Calculated properties

When ZrCoAs2 [P4/nmm] is calculated with DFT-r2SCAN, the bulk modulus is 138 GPa.

When PdPtF6 [R-3] is calculated with DFT-HSE06, the theoretical least direct gap is 3.53 eV.

We ran DFT-r2SCAN on YbPtGe [Pnma] and found that its field gradient Vzz (Ge) is 8.53 ×10²¹ V/m², its field gradient's asymmetry (Ge) is 0.06, its quadrupole coupling size (Ge) is 40.4 MHz and its highest NQR line (Ge) is 6.74 MHz.

When Cs2YZn3F12 [R-3m] is calculated with DFT-r2SCAN, the colour CIELAB (L*) is 16, the colour CIELAB (a*) is 5, the colour CIELAB (b*) is -1 and the colour CIELAB (C*) is 5.

When CaYGa2 [P4/mmm] is calculated with DFT-r2SCAN, the resistivity times mean free path along worst axis is 16.7 ×10⁻¹⁶ Ω m².

When BaZrBi2 [R-3m] is calculated with r2SCAN+rVV10, the plasma frequency is 2.19 eV, the rms Fermi velocity is 5.61 ×10⁵ m/s, the resistivity times mean free path is 59.0 ×10⁻¹⁶ Ω m², the lowest plasma frequency is 1.89 eV, the highest plasma frequency is 2.33 eV and the resistivity times mean free path along best axis is 52.7 ×10⁻¹⁶ Ω m².

We ran DFT-r2SCAN on MgRh3 [Imm2] and found that its states at the Fermi level is 0.60 per eV per atom.

We ran DFT-r2SCAN on MnFeB [Pnma] and found that its mean Bader basin volume (Mn) is 9.6 Å³, its mean Bader basin volume (Fe) is 9.9 Å³ and its mean Bader basin volume (B) is 9.1 Å³.

When Mg4IrPd2 [R-3m] is calculated with DFT-r2SCAN, the field gradient Vzz (Pd) is 5.07 ×10²¹ V/m², the field gradient's asymmetry (Pd) is 0.00, the quadrupole coupling size (Pd) is 81.0 MHz and the highest NQR line (Pd) is 24.3 MHz.

When VFe2Ir [P4/mmm] is calculated with DFT-r2SCAN, the electrons per atom (filled shells, V 3d) is 3.9, the band centre from the Fermi level (filled shells, V 3d) is -2.36 eV, the electrons per atom (filled shells, Fe 3d) is 6.7, the band centre from the Fermi level (filled shells, Fe 3d) is -2.84 eV, the electrons per atom (filled shells, Ir 5d) is 8.1 and the band centre from the Fermi level (filled shells, Ir 5d) is -3.47 eV.

When Nb2Co3Ga [P63/mmc] is calculated with DFT-r2SCAN, the states at the Fermi level per eV per atom of its element (Nb 4d) is 0.78, the states at the Fermi level per eV per atom of its element (Co 3d) is 0.67, the states at the Fermi level per eV per atom of its element (Ga 4s) is 0.015 and the states at the Fermi level per eV per atom of its element (Ga 4p) is 0.29.

We ran DFT-HSE06 on Rb3Pb2Br5Cl2 [I4/mmm] and found that its theoretical band gap is 2.64 eV.

When La2CoAuN [P4/mmm] is calculated with DFT-r2SCAN, the electrons per atom (filled shells, Au 5d) is 9.5, the band centre from the Fermi level (filled shells, Au 5d) is -5.08 eV, the electrons per atom (filled shells, N 2p) is 4.1 and the band centre from the Fermi level (filled shells, N 2p) is -4.24 eV.

When InRuO4 [P2/c] is calculated with DFT-r2SCAN, the elastic constant (C46) is 0.8 GPa.

We ran DFT-HSE06 on C13H16O3 [P21] and found that its theoretical least direct gap is 4.88 eV and its theoretical band gap with spin-orbit coupling is 4.88 eV.

When MgNi3In2 [P6/mmm] is calculated with DFT-r2SCAN, the mean Bader basin volume (Mg) is 7.6 Å³, the mean Bader basin volume (Ni) is 17.3 Å³ and the mean Bader basin volume (In) is 20.3 Å³.

We ran DFT-r2SCAN on CaPd2In [P63/mmc] and found that its elastic constant (C11) is 139 GPa, its elastic constant (C12) is 71.3 GPa, its elastic constant (C13) is 40.5 GPa, its elastic constant (C33) is 80.3 GPa and its elastic constant (C44) is 28.4 GPa.

We ran DFT-r2SCAN on ScAg3In [Cmcm] and found that its formation energy is -0.24 eV/atom.

We ran DFT-r2SCAN on Ho2Ni12P7 [P-6] and found that its mean Bader basin volume (Ho) is 14.0 Å³, its mean Bader basin volume (Ni) is 10.5 Å³ and its mean Bader basin volume (P) is 14.3 Å³.

When TiV5Mn4 [P4/mmm] is calculated with DFT-r2SCAN, the permittivity at 633 nm (ε1) is 5.7 and the permittivity at 633 nm (ε2) is 19.

We ran r2SCAN+U+rVV10 on RbMnBrCl2 [R-3m] and found that its electron density of states mass is 3.6 m_e, its effective density of conduction states at 300 K is 1.7e+20 per cm³, its distance to the next conduction band of its spin is 0.00 eV, its hole mass is 4.6 m_e, its hole density of states mass is 9.7 m_e and its effective density of valence states at 300 K is 7.6e+20 per cm³.

We ran DFT-r2SCAN on RaNiH4 [Cmcm] and found that its formation energy is -0.34 eV/atom.

We ran r2SCAN+rVV10 on C14H22CoN4O10 [P-1] and found that its mean spins with what they induce (Co) is 3 μB.

We ran DFT-r2SCAN on delafossite PrCuO2 and found that its mean Bader charge (Pr) is 2.21 e, its mean Bader charge (Cu) is 0.52 e and its mean Bader charge (O) is -1.37 e.